Computed values

crystal  case  functional  remark  result
a free-standing (100) film of 6 cation layers cut from polar orthorhombic (Pca21) HfO2  polar axis c, 1×2 cell, bare, doped with 2 N for O and 1 O vacancy per 51 Å² cell, dopants in the second cation layer  r²SCAN+rVV10  not checked against measurements  solution energy (taking up NH3 and giving off H2O) 3.219 eV per N; change on doping in the vacuum-level step (face near the dopants minus far face) 0.24 eV
freestanding (100)-oriented Hf0.5Zr0.5O2 thin film 6 cation layers thick, cut from the ferroelectric orthorhombic Pca2_1 phase  polar axis c, Hf and Zr in alternate planes, 1×2 cell, bare, doped with 2 N for O and 1 O vacancy per 51 Å² cell, dopants in the outermost cation layer at the face with the lower vacuum level before doping  r²SCAN+rVV10  not checked against measurements; the doped film is only metastable  solution energy (taking up NH3 and giving off H2O) 2.976 eV per N; change on doping in the vacuum-level step (face with the higher vacuum level before doping minus face with the lower vacuum level before doping) -0.13 eV
a free-standing (100) film of 6 cation layers cut from polar orthorhombic (Pca21) ZrO2  polar axis c, 1×2 cell, bare, doped with 2 N for O and 1 O vacancy per 51 Å² cell, dopants in the outermost cation layer  LDA on r²SCAN+rVV10 geometries  not checked against measurements; the doped film is only metastable  solution energy (taking up NH3 and giving off H2O) 2.755 eV per N; change on doping in the vacuum-level step (face near the dopants minus far face) -0.54 eV